{"compound": "Ti2MoGe2", "space_group": "P4/mbm", "method": "DFT (r2SCAN)", "nearest neighbours (Ge–Ge) [Å]": 2.49, "nearest neighbours (Ti–Ge) [Å]": 2.55, "nearest neighbours (Mo–Ge) [Å]": 2.59}
{"compound": "K2HfBr6", "space_group": "P21/c", "method": "r2SCAN+rVV10", "nearest neighbours (Hf–Br) [Å]": 2.61, "nearest neighbours (K–Br) [Å]": 3.27}
{"compound": "Mg3ZnIn", "space_group": "C2/m", "method": "DFT (r2SCAN)", "nearest neighbours (Zn–Zn) [Å]": 2.58, "nearest neighbours (Mg–Zn) [Å]": 2.77, "nearest neighbours (Mg–In) [Å]": 3.03}
{"compound": "Cs2W(O2)4", "space_group": "P21/c", "method": "DFT (r2SCAN)", "nearest neighbours (O–O) [Å]": 1.48, "nearest neighbours (W–O) [Å]": 1.95, "nearest neighbours (Cs–O) [Å]": 3.01}
{"compound": "Cu2SbF8", "space_group": "C2/m", "method": "DFT (r2SCAN)", "nearest neighbours (Sb–F) [Å]": 1.89, "nearest neighbours (Cu–F) [Å]": 1.96}
{"compound": "Ag8Al2Sn", "space_group": "C2/m", "method": "DFT (r2SCAN)", "nearest neighbours (Ag–Al) [Å]": 2.73, "nearest neighbours (Ag–Sn) [Å]": 2.88}
{"compound": "La2Rh3ZnAs4", "space_group": "P-4m2", "method": "DFT (r2SCAN)", "nearest neighbours (Rh–As) [Å]": 2.46, "nearest neighbours (Zn–As) [Å]": 2.58, "nearest neighbours (La–As) [Å]": 3.26}
{"compound": "PuHfF6", "space_group": "Fm-3m", "method": "DFT (r2SCAN)", "nearest neighbours (Hf–F) [Å]": 2.01, "nearest neighbours (Pu–F) [Å]": 2.45}
{"compound": "Sc2OsGa", "space_group": "P4/mmm", "method": "DFT (r2SCAN)", "nearest neighbours (Sc–Os) [Å]": 2.78, "nearest neighbours (Sc–Ga) [Å]": 2.90}
{"compound": "RbSnF5", "space_group": "C2/c", "method": "DFT (r2SCAN)", "nearest neighbours (Sn–F) [Å]": 1.93, "nearest neighbours (Rb–F) [Å]": 2.74}
{"compound": "CaBiO3", "space_group": "C2/c", "method": "DFT (r2SCAN)", "nearest neighbours (Bi–O) [Å]": 2.10, "nearest neighbours (Ca–O) [Å]": 2.33}
{"compound": "CeI2Br2", "space_group": "C2/c", "method": "r2SCAN+rVV10", "nearest neighbours (Ce–Br) [Å]": 2.66, "nearest neighbours (Ce–I) [Å]": 3.06}
{"compound": "Zr5TaSb2", "space_group": "I4/mcm", "method": "DFT (r2SCAN)", "nearest neighbours (Ta–Ta) [Å]": 2.83, "nearest neighbours (Zr–Zr) [Å]": 2.83, "nearest neighbours (Zr–Ta) [Å]": 2.92, "nearest neighbours (Zr–Sb) [Å]": 2.93}
{"compound": "Hf3Te4", "space_group": "P63/m", "method": "r2SCAN+rVV10", "nearest neighbours (Hf–Te) [Å]": 2.87}
{"compound": "Li3Y3PaS8", "space_group": "R-3m", "method": "DFT (r2SCAN)", "nearest neighbours (Pa–S) [Å]": 2.72, "nearest neighbours (Y–S) [Å]": 2.75, "nearest neighbours (Li–S) [Å]": 2.76}
{"compound": "Ca2In8Al", "space_group": "P4/mmm", "method": "DFT (r2SCAN)", "nearest neighbours (In–Al) [Å]": 2.88, "nearest neighbours (In–In) [Å]": 3.17, "nearest neighbours (Ca–In) [Å]": 3.27}
{"compound": "CaCu4Ge2", "space_group": "R-3m", "method": "DFT (r2SCAN)", "nearest neighbours (Cu–Ge) [Å]": 2.43, "nearest neighbours (Cu–Cu) [Å]": 2.47, "nearest neighbours (Ca–Ge) [Å]": 3.07}
{"compound": "C20H14F4I2N2O4", "space_group": "P-1", "method": "r2SCAN+rVV10", "nearest neighbours (C–H) [Å]": 1.08, "nearest neighbours (C–O) [Å]": 1.21, "nearest neighbours (C–F) [Å]": 1.34, "nearest neighbours (C–N) [Å]": 1.34, "nearest neighbours (C–C) [Å]": 1.38, "nearest neighbours (C–I) [Å]": 2.10}
{"compound": "ScNb4S8", "space_group": "P63/mmc", "method": "DFT (r2SCAN)", "nearest neighbours (Nb–S) [Å]": 2.45, "nearest neighbours (Sc–S) [Å]": 2.57}
{"compound": "TiV", "space_group": "Pm", "method": "DFT (r2SCAN)", "nearest neighbours (Ti–V) [Å]": 2.62, "nearest neighbours (V–V) [Å]": 2.65}
{"compound": "Mg3AgGa4", "space_group": "Immm", "method": "DFT (r2SCAN)", "nearest neighbours (Ag–Ga) [Å]": 2.62, "nearest neighbours (Mg–Ga) [Å]": 2.82}
{"compound": "Cs2RbPu3F12", "space_group": "R-3m", "method": "DFT (r2SCAN)", "nearest neighbours (Pu–F) [Å]": 2.21, "nearest neighbours (Cs–F) [Å]": 2.86, "nearest neighbours (Rb–F) [Å]": 3.08}
{"compound": "C19H3Cl9N2S2", "space_group": "P-1", "method": "r2SCAN+rVV10", "nearest neighbours (C–H) [Å]": 1.09, "nearest neighbours (C–N) [Å]": 1.30, "nearest neighbours (C–C) [Å]": 1.38, "nearest neighbours (C–Cl) [Å]": 1.71, "nearest neighbours (C–S) [Å]": 1.73}
{"compound": "CH3O3PPb", "space_group": "R-3", "method": "r2SCAN+rVV10", "nearest neighbours (H–C) [Å]": 1.09, "nearest neighbours (P–O) [Å]": 1.53, "nearest neighbours (Pb–O) [Å]": 2.26}